- AgHfGe2O7 [C2]: DFT-r2SCAN site-averaged Ag spin moment (incl. induced contributions) 1 Bohr magnetons
- Y2Pt9In [P4/mmm]: DFT-r2SCAN R(450 nm) 66 %, R(550 nm) 59 %, R(633 nm) 56 %, R(650 nm) 55 %
- Ba2ZnBi6 [C2/m]: r2SCAN+rVV10 Im ε_inter at ħω = 3 eV 10, Im ε_inter at ħω = 5 eV 5.6
- Sr4OCl6 [P6_3mc]: r2SCAN+rVV10 shifted to the HSE06 gap direct absorption onset at α = 1 μm⁻¹ 6.40 eV, calculated offset of the absorption onset above the band gap 0.23 eV, direct absorption onset at α = 10 μm⁻¹ 7.04 eV, absorption coefficient at 589 nm from direct transitions 0.00 per μm, η_max of an ideal 0.5 μm thick solar cell (direct transitions only) 0.0 %
- Ca2MgBiSb [Cmc2_1]: r2SCAN+rVV10 bandgap pressure coefficient αP -158 meV/GPa, calculated slope of Eg versus the natural logarithm of volume 5.31 eV, calculated slope of the minimum direct gap vs. ln(V/V0) 4.57 eV, bulk modulus −V(∂P/∂V) 33.6 GPa
- C6H6N9Na3O3 [P-62c]: r2SCAN+rVV10 me* (∥ ab) 29 m_0, effective mass of electrons along the crystallographic c axis 6.0 m_0
- Tl2(SeH)Cl [P2_1/m]: r2SCAN+rVV10 density of states effective mass for electrons 0.48 m_0, Nc at 300 K 8.3e+18 cm⁻³, energy offset of the second conduction band from the first 0.63 eV, effective mass (holes) 0.55 m_0, effective hole mass for density of states calculations 1.0 m_0, NV (300 K) 2.5e+19 cm⁻³
- KAg2SbS4 [I-42m]: r2SCAN+rVV10 magnitude of CQ(S) 29.6 MHz, position of the highest-frequency peak in the sulfur NQR spectrum 15.6 MHz